DFT results

At the DD-PBE0 on HSE06 geometries level, the Nb_Zr-F_O associate in baddeleyite (ZrO2) (charge state 0, S = 1, O site with 3 Zr neighbors at 2.09 Å on average, approximate C1 symmetry) shows a total spin-up minus spin-down population of the F atoms of 0.06 electrons, a total spin-up minus spin-down population of the Nb atoms of 1.48 electrons, a total spin-up minus spin-down population of the O atoms of 0.36 electrons and a total spin-up minus spin-down population of the Zr atoms of 0.10 electrons.
At the DD-PBE0 on HSE06 geometries level, the N_O-F_O associate in sinoite (Si2N2O) (q = +1, S = 1/2, approximate Cs symmetry) shows a total spin-up minus spin-down population of the F atoms of 0.00 electrons, a total spin-up minus spin-down population of the N atoms of 0.98 electrons, a total spin-up minus spin-down population of the O atoms of 0.01 electrons and a total spin-up minus spin-down population of the Si atoms of 0.01 electrons.
At the DD-PBE0 on HSE06 geometries level, the La_Zr-F_O associate in zircon-type ZrSiO4 (spin-1/2 center with charge +1 and roughly C1 symmetry) (remark: the defect's images may have set the spin's place) shows a total spin-up minus spin-down population of the F atoms of 0.00 electrons, a total spin-up minus spin-down population of the La atoms of 0.00 electrons, a total spin-up minus spin-down population of the O atoms of 1.03 electrons, a total spin-up minus spin-down population of the Si atoms of -0.01 electrons and a total spin-up minus spin-down population of the Zr atoms of -0.02 electrons.
According to r²SCAN on HSE06 geometries, the F_i-Li_Zn associate in Ga1 In1 O4 Zn1 in P2/m, no. 10 (row-wise ordering of Ga and Zn, pseudo-C1 defect with charge q = +1 and electron spin S = 3/2) has a total spin-up minus spin-down population of the F atoms of 0.05 electrons, a total spin-up minus spin-down population of the Ga atoms of -0.05 electrons, a total spin-up minus spin-down population of the In atoms of -0.01 electrons, a total spin-up minus spin-down population of the Li atoms of 0.00 electrons, a total spin-up minus spin-down population of the O atoms of 2.89 electrons and a total spin-up minus spin-down population of the Zn atoms of 0.11 electrons.
At the hybrid DFT (HSE06) level, F on O's site next to interstitial H in HfSiO4 in I41/amd (charge +1, spin 1/2, about C1 symmetry) (remark: this charge is never the stable one) shows a total spin-up minus spin-down population of the F atoms of 0.06 electrons, a total spin-up minus spin-down population of the H atoms of 0.63 electrons, a total spin-up minus spin-down population of the Hf atoms of 0.01 electrons, a total spin-up minus spin-down population of the O atoms of 0.29 electrons and a total spin-up minus spin-down population of the Si atoms of 0.01 electrons.